Computed values

We ran CAM-B3LYP on RbTbSe2 (R-3m) (using the r2SCAN-rVV10 relaxed structure) (remark: 4f levels left out) and found that its calculated bandgap is 5.4 eV.

We ran DFT (r2SCAN) on VMoO5 (vanadyl molybdate) (P4/n) and found that its calculated bandgap is 1.2 eV. In experiments on VMoO5 (P4/n), the optical gap is 0.9 eV (direct allowed extrapolation, lower of two edges, photoacoustic spectroscopy).